HSE06 gives a nearest-neighbor Li(i)–Ga(Si) pair in diamond cubic Si an Eb (energy released on pairing) for Ga(Si)[−1] + Li(i)[+1] -> (Ga(Si)-Li(i))[0] of 0.58 eV. r2SCAN+U predicts that a (101) slab of Rh2O3(II)-type Fe2O3 (terminated by O over Fe) has a Δz of surface O (positive away from the slab center) of -0.44 Å. r²SCAN gives the (10-11) surface of Ba5Ga5Sn (P-6m2) (ending in BaGa over Ba) a vacuum work function of 2.25 eV. r2SCAN with HSE06 band edges predicts that a S(B) center in AgBS2 (R3c) has a transition level ε(0/−1) measured from the VBM of 1.27 eV and a transition level ε(0/−1) measured down from the CBM of 1.77 eV. r²SCAN gives an isolated Mg impurity in Ta3Ni20B6 (Fm-3m) (remark: it replaces Ta; with a chemical potential of -1.67 eV for the replaced atom) a heat of solution with respect to the pure elemental solute of -0.77 eV. r²SCAN gives a (001) slab of BaMg2(BO3)2 (P-1) (terminated by MgO over B) a Δz of surface O (positive away from the slab center) of -1.05 Å and a Δz of surface Mg (positive away from the slab center) of -0.28 Å. r2SCAN+U predicts that Sr2CoTeO6 (P21/c) has a total magnetic moment per atom of 0.00 μB/atom. r²SCAN gives a nearest-neighbor V(Ga)–Be(Ga) pair in wurtzite GaN (P6_3mc) (remark: Be_Ga–v_Ga(+1) can rearrange into a lower defect; the host may rearrange around Be_Ga–v_Ga(+1); Be_Ga–v_Ga can rearrange into a lower defect) an Eb (energy released on pairing) for Be(Ga)[0] + V(Ga)[+1] -> (Be(Ga)-V(Ga))[+1] of 0.40 eV. r2SCAN+rVV10 with HSE06 band edges gives a S(Se) center in BaSe2 (C2/c) (defect formation energy minimized over growth conditions) a midgap formation energy of 0.13 eV. r2SCAN+rVV10 with HSE06 band edges gives a Se(As) center in LaAs2 (P2_1/c) (4e (0.46, 0.15, 0.67)) a transition level ε(+1/0) measured from the VBM of 0.10 eV, a transition level ε(+1/0) measured down from the CBM of 0.30 eV, a transition level ε(0/−1) measured from the VBM of 0.13 eV and a transition level ε(0/−1) measured down from the CBM of 0.27 eV. r2SCAN+rVV10 with HSE06 band edges predicts that an As(In) center in InAl2As3 (Cc) has a transition level ε(+2/+1) measured from the VBM of 0.42 eV, a transition level ε(+2/+1) measured down from the CBM of 1.62 eV, a transition level ε(+1/0) measured from the VBM of 0.86 eV, a transition level ε(+1/0) measured down from the CBM of 1.18 eV, a transition level ε(0/−1) measured from the VBM of 1.93 eV and a transition level ε(0/−1) measured down from the CBM of 0.10 eV. r²SCAN gives a (10-10) slab of Lu2CoAl3 (P6_3/mmc) (terminated by Lu2Al over 2 Al) a local moment on the cobalt atoms nearest the surface of 0.82 μ_B. HSE06 predicts that a (201) slab of Pr3SbO7 (Cmcm) (terminated by O (out of PrSbO2) over PrO (out of PrO2), O, PrO (out of PrO2) and PrSbO2, from the bulk band edges) (remark: 4f levels left out) has an ionization energy of 7.10 eV. r²SCAN predicts that a neutral V(Zn) center in stannite-type CuZn2InSe4 (Zn-rich regime) has a formation energy before geometry optimization of 2.67 eV and a Δμ_tot of 0.0 μ_B. HSE06 gives the (011) surface of CaSnO3 (Cmcm) (ending in O over O and O, from the bulk band edges) an EA of 4.10 eV. r2SCAN with HSE06 band edges predicts that a V(O) center in calcite-type ScBO3 has a transition level ε(+2/+1) measured from the VBM of 3.59 eV, a transition level ε(+2/+1) measured down from the CBM of 2.71 eV, a transition level ε(+1/0) measured from the VBM of 3.60 eV, a transition level ε(+1/0) measured down from the CBM of 2.69 eV, a transition level ε(0/−1) measured from the VBM of 5.67 eV and a transition level ε(0/−1) measured down from the CBM of 0.63 eV. r²SCAN gives a (11-20) slab of MgS (R3m) (terminated by MgS over MgS) a surface energy per unit area of 0.66 J m-2. r²SCAN predicts that LaCo4Zn (P-6m2) has a dNN(Co–Co) of 2.45 Å, a nearest-neighbour bond length d(Co–Zn) of 2.49 Å and a nearest-neighbour bond length d(La–Co) of 2.95 Å. r²SCAN predicts that the (103) surface of Ba2SrO3 (Immm) (ending in O over Ba2SrO) has an energy of occupied surface states above the valence band maximum of 0.12 eV and a directionally averaged tensile surface stress of 1.5 N/m. r²SCAN gives a (110) slab of ordered PbZr0.5Ti0.5O3 (I4mm) (terminated by Pb2O2 over ZrTiO4, from the bulk band edges) an ionization energy of 5.05 eV. r²SCAN predicts that a (11-20) slab of ordered CuGa0.5Al0.5O2 (P-3m1) (terminated by Cu2GaAlO4 over Cu2GaAlO4) has an unoccupied surface-state position below the conduction band edge of 0.26 eV and a directionally averaged tensile surface stress of 1.0 N/m. r2SCAN with HSE06 band edges predicts that a V(N) center in MgNH (P6/m) (Wyckoff 6j, x = 0.14, y = 0.63, z = 0, at equilibrium with the decomposition phases) (remark: further charges may be stable) has a midgap formation energy of 0.14 eV. r2SCAN+rVV10 gives a (10-11) slab of La3ZnN (R-3c) (terminated by half a layer of N over La) a vacuum work function of 3.04 eV. HSE06 predicts that a V(Bi) center in α-Bi2O2(SeO3) (Wyckoff site 4c, atomic coordinates 0.38, 0.25, 0.47) has a transition level ε(+1/0) measured from the VBM of 0.81 eV, a transition level ε(+1/0) measured down from the CBM of 3.25 eV, a transition level ε(0/−1) measured from the VBM of 1.30 eV, a transition level ε(0/−1) measured down from the CBM of 2.76 eV, a transition level ε(−1/−3) measured from the VBM of 1.33 eV and a transition level ε(−1/−3) measured down from the CBM of 2.73 eV. HSE06 predicts that a nearest-neighbor Ta(Hf)–S(O) pair in monoclinic HfO2 (remark: the host may rearrange around S_O–Ta_Hf(+7); S_O–Ta_Hf(+7) may not be converged; a level of S_O–Ta_Hf may be missing) has a net spin magnetic moment ms at defect charge +7 of 0 μ_B. HSE06 predicts that Mn interstitial migration in orthorhombic Si2N2O (Cmc2_1) (doubly positive, unpaired electrons: 5) has a migration energy barrier along the [0 0 1] direction of 0.68 eV. r²SCAN gives a (0001) slab of BaNb2O3(PO4)2 (R-3c) (terminated by half a layer of Ba over O) a calculated band gap at the surface of 3.12 eV. r2SCAN with HSE06 band edges predicts that a N(Se) center in Cu2SiSeS2 (Imm2) (defect formation energy minimized over growth conditions) has a defect formation energy at the valence band maximum (q = 0) of 2.69 eV and a defect formation energy at the valence band maximum (q = -1) of 2.74 eV. r2SCAN with HSE06 band edges gives a V(As) center in CaMg(AsO4)F (C2/c) a transition level ε(0/−1) measured from the VBM of 3.59 eV, a transition level ε(0/−1) measured down from the CBM of 2.72 eV, a transition level ε(−1/−2) measured from the VBM of 4.04 eV, a transition level ε(−1/−2) measured down from the CBM of 2.27 eV, a transition level ε(−2/−3) measured from the VBM of 4.29 eV and a transition level ε(−2/−3) measured down from the CBM of 2.03 eV. HSE06 gives a F(O) center in Li2PdO2 (Immm) a transition level ε(+1/0) measured from the VBM of 1.86 eV, a transition level ε(+1/0) measured down from the CBM of 1.34 eV, a transition level ε(0/−1) measured from the VBM of 2.42 eV and a transition level ε(0/−1) measured down from the CBM of 0.78 eV. r2SCAN on a learned potential's paths predicts that O migration by the vacancy mechanism in Ba2CuO3 (Immm) (charge: -2, path: the easiest that leads in all three directions) has a 3D migration barrier of 2.63 eV. r2SCAN with HSE06 band edges predicts that a La(i) center in La2Zr2O7 pyrochlore (remark: further charges may be stable) has a ZPL for capture of a valence-band hole (initial charge state +1) of 4.03 eV, a dFC (hole capture, initial charge state +1) of 0.85 eV, an avg. phonon energy (h⁺ capture at q = +1) of 62 meV, a classical hole capture barrier (q = +1) of 2.99 eV, an emission peak energy for radiative hole capture in charge state +1 of 3.18 eV and an emission linewidth at room temperature for hole capture by the +1 charge state of 0.59 eV.